Calculated properties

compound & space group & system & method & maximum spin magnetic moment on a single atom [μ_B] \\
\hline
VF$_{2}$ & P4$_{2}$/mnm, No. 136 & +1% biaxial (001) strain at constant perpendicular cell length & HSE03 & 2.732 \\